Calculated properties

* Ba₂BiSb₃S₈ (space group Cm): rSCAN calculated band gap 1.2 eV